formula & symmetry & method & result \\
\hline
strontium bromide & P$\bar{3}$m1, trigonal & DFT-r2SCAN & magnetic moment per atom 0.0 Bohr magnetons per atom \\
zirconium dichloride & P6$_3$/mmc, hexagonal & DFT-HSE06 & calculated energy band gap 1.4 eV \\